The band of the in-plane vibration of H bonded to three Mo (mixed with the up-and-down vibration of H bonded to three Mo; 4 modes per cell) at the reacting site after the step H2 → H* + H* (H2 dissociates at a bond to H) on bare (110)-oriented Mo (computational cell 1.1 nm² in area) was studied in rev-vdW-DF2 (remark: not checked against measurements; the product may have lower forms), where its IIR per cell (E ⊥ surface) equals 0.8 km/mol. The band of the Ga-O stretch of OH bonded to Ga (one mode per cell) at the reacting site after the step O-AlCl2* + H2O → O-AlCl(OH)* + HCl (earlier: AlCl3 monomer binds at O-H and loses Cl as HCl) on a-InGaZnO4 (6.9 OH/nm²) (computational cell 1.2 nm² in area) was studied in rev-vdW-DF2 (remark: not checked against measurements; one small patch, and a learned potential made the glass; the product may have lower forms), where its IIR per cell (E ⊥ surface) equals 11 km/mol. Within r2SCAN+rVV10, the band of the scissor of NH2 bonded to Ge (one mode per cell) at the reacting site after the step NH3(g) → NH2* + H* (at the two atoms of one dimer (bare Ge and bare Ge)) on Si(001)-(2×1):H surface (termination intact outside the sites involved) (computational cell 2.4 nm² in area) (remark: not checked against measurements; the product may have lower forms) is found to have an IIR per cell (E ⊥ surface) of 2.4 km/mol. Within GGA-PBEsol, the band of the O-H stretch of weakly hydrogen-bonded OH bonded to Si (the lower in wavenumber of 2 such; one mode per cell) at the reacting site before the step O-SiMe3* + AlMe3 → O-AlMe2* + SiMe4 (earlier: SiMe3(NMe2) binds at O-H and loses NMe2 as HNMe2) on α-cristobalite SiO2(101) surface with 4.9 single silanol groups per nm² (computational cell 1.6 nm² in area) (remark: not checked against measurements; rough, from few k-points) is found to have an in-plane infrared intensity Ix + Iy per cell of 560 km/mol.